Sc₂Co₂In [#127]
functional: DFT-r2SCAN
D_calc: 6.17 g/cm³
signed distance to the hull of all other phases (positive above): 97 meV per atom
cohesive energy per atom: 4.28 eV/atom
electronic density of states at the Fermi level N(EF): 0.78 per eV per atom

LaPdBi2 [P4/nmm]
functional: DFT-r2SCAN
D_calc: 9.97 g/cm³
signed distance to the hull of all other phases (positive above): 21 meV per atom
electronic density of states at the Fermi level N(EF): 0.62 per eV per atom

Cd₂AuNbF₆ [#162]
functional: vdW-DF3-opt2
D_calc: 6.69 g/cm³
signed distance to the hull of all other phases (positive above): 79 meV per atom
electronic density of states at the Fermi level N(EF): 0.08 per eV per atom

MgHf₂S₃ [#160]
functional: DFT-r2SCAN
D_calc: 7.71 g/cm³
cohesive energy per atom: 5.48 eV/atom
electronic density of states at the Fermi level N(EF): 0.038 per eV per atom

RhNbTe₂ [#64]
functional: r2SCAN+rVV10
D_calc: 7.83 g/cm³
signed distance to the hull of all other phases (positive above): 57 meV per atom
cohesive energy per atom: 4.89 eV/atom
electronic density of states at the Fermi level N(EF): 0.65 per eV per atom

SrPtP2 [Cmcm]
functional: DFT-r2SCAN
D_calc: 6.75 g/cm³
signed distance to the hull of all other phases (positive above): 70 meV per atom
cohesive energy per atom: 4.58 eV/atom

Sb₂Te₂S [#166]
functional: rev-vdW-DF2
D_calc: 5.91 g/cm³
signed distance to the hull of all other phases (positive above): -5 meV per atom
electronic density of states at the Fermi level N(EF): 0.00 per eV per atom

rock salt silver monofluoride [#225]
functional: DFT-r2SCAN
D_calc: 7.07 g/cm³
cohesive energy per atom: 3.01 eV/atom
electronic density of states at the Fermi level N(EF): 0.06 per eV per atom
observed: density 7.076 g/cm³ (293 K), cohesive energy 571 kJ/mol (heats of formation)

Mg₂Ag₂In [#107], no spin
functional: DFT-r2SCAN
D_calc: 6.49 g/cm³
electronic density of states at the Fermi level N(EF): 0.284 per eV per atom

Mg3MoN4 [I-42m]
functional: DFT-r2SCAN
D_calc: 3.63 g/cm³
signed distance to the hull of all other phases (positive above): 40 meV per atom
cohesive energy per atom: 4.70 eV/atom

NaSr₄ [#194]
functional: r2SCAN+rVV10
D_calc: 2.34 g/cm³
cohesive energy per atom: 1.75 eV/atom

K₃Ta₃O₆(BO₃)₂ [#189]
functional: r2SCAN+rVV10
D_calc: 5.58 g/cm³
signed distance to the hull of all other phases (positive above): -2 meV per atom
cohesive energy per atom: 6.63 eV/atom
observed: density 5.61 g/cm³ (single crystal, measured density)

PdSiS [Pca21]
functional: r2SCAN+rVV10
D_calc: 5.66 g/cm³
signed distance to the hull of all other phases (positive above): 140 meV per atom
cohesive energy per atom: 4.70 eV/atom

CdIn2Te4 [I4/m]
functional: r2SCAN+rVV10
D_calc: 5.81 g/cm³
signed distance to the hull of all other phases (positive above): 100 meV per atom
cohesive energy per atom: 2.75 eV/atom
observed: CdIn2Te4 (defect chalcopyrite, I-4): density 5.9 g/cm³

CaTa₂S₄ [#44]
functional: DFT-r2SCAN
D_calc: 6.32 g/cm³

Ba₂InO₃F [#129]
functional: r2SCAN+rVV10
D_calc: 6.32 g/cm³
signed distance to the hull of all other phases (positive above): -24 meV per atom
cohesive energy per atom: 5.24 eV/atom

RbNaZnTe2 [C2/m]
functional: DFT-r2SCAN
D_calc: 3.77 g/cm³
signed distance to the hull of all other phases (positive above): 48 meV per atom
cohesive energy per atom: 2.50 eV/atom

GaSF [#187]
functional: DFT-PBE
D_calc: 3.60 g/cm³
signed distance to the hull of all other phases (positive above): 205 meV per atom
cohesive energy per atom: 3.60 eV/atom

AlGe₂Si₅ [#115], no spin
functional: DFT-r2SCAN
D_calc: 3.05 g/cm³
cohesive energy per atom: 4.29 eV/atom
electronic density of states at the Fermi level N(EF): 0.113 per eV per atom

Na₄Ba₅W₇O₂₈ [#3]
functional: DFT-r2SCAN
D_calc: 5.62 g/cm³
cohesive energy per atom: 6.06 eV/atom

rhombohedral Cr2Se3 [R-3]
functional: r2SCAN+rVV10
D_calc: 5.63 g/cm³
signed distance to the hull of all other phases (positive above): -25 meV per atom
cohesive energy per atom: 3.95 eV/atom
electronic density of states at the Fermi level N(EF): 0.03 per eV per atom
observed: Cr2Se3 (M (monoclinic, I2/m), C2/m): density 5.84 g/cm³ (X-ray density); Cr2Se3 (phase not stated): cohesive energy 3.47 eV per atom (heats of formation)

Tl₃BiAs₂ [#156]
functional: DFT-r2SCAN
D_calc: 9.30 g/cm³
cohesive energy per atom: 2.33 eV/atom
electronic density of states at the Fermi level N(EF): 0.372 per eV per atom

ordered Mg₀.₂₅Zn₀.₇₅O [#221]
functional: DFT-r2SCAN
D_calc: 6.13 g/cm³
signed distance to the hull of all other phases (positive above): 74 meV per atom
cohesive energy per atom: 4.08 eV/atom

KBeBr2Cl [C2/m]
functional: r2SCAN+rVV10
D_calc: 2.92 g/cm³
signed distance to the hull of all other phases (positive above): 18 meV per atom
cohesive energy per atom: 3.48 eV/atom

Li₃Ba₂BiTe₃ [#25]
functional: r2SCAN+rVV10
D_calc: 5.56 g/cm³
signed distance to the hull of all other phases (positive above): 149 meV per atom
cohesive energy per atom: 3.43 eV/atom
electronic density of states at the Fermi level N(EF): 0.12 per eV per atom

Ni₆SnTe₂ [#107]
functional: DFT-r2SCAN
D_calc: 8.86 g/cm³
signed distance to the hull of all other phases (positive above): 38 meV per atom
cohesive energy per atom: 4.11 eV/atom
electronic density of states at the Fermi level N(EF): 0.56 per eV per atom

RuBe2 [P-62m]
functional: DFT-r2SCAN
D_calc: 6.26 g/cm³
signed distance to the hull of all other phases (positive above): 450 meV per atom
cohesive energy per atom: 4.61 eV/atom
electronic density of states at the Fermi level N(EF): 0.44 per eV per atom

Ac₂ZnO₄ [#64]
functional: DFT-r2SCAN
D_calc: 9.24 g/cm³
signed distance to the hull of all other phases (positive above): 20 meV per atom
cohesive energy per atom: 5.86 eV/atom

TlSbP₂Se₆ [#4]
functional: r2SCAN+rVV10
D_calc: 5.29 g/cm³
signed distance to the hull of all other phases (positive above): -18 meV per atom
cohesive energy per atom: 3.11 eV/atom

Pb₃O₂(CO₃) [#11]
functional: r2SCAN+rVV10
D_calc: 7.84 g/cm³
cohesive energy per atom: 4.89 eV/atom

ZrCd₂Pb [#123]
functional: DFT-PBE
D_calc: 9.47 g/cm³
signed distance to the hull of all other phases (positive above): 21 meV per atom
cohesive energy per atom: 2.76 eV/atom
electronic density of states at the Fermi level N(EF): 0.51 per eV per atom

ErGa₂ [#74]
functional: DFT-r2SCAN
D_calc: 8.71 g/cm³
signed distance to the hull of all other phases (positive above): 33 meV per atom
electronic density of states at the Fermi level N(EF): 0.45 per eV per atom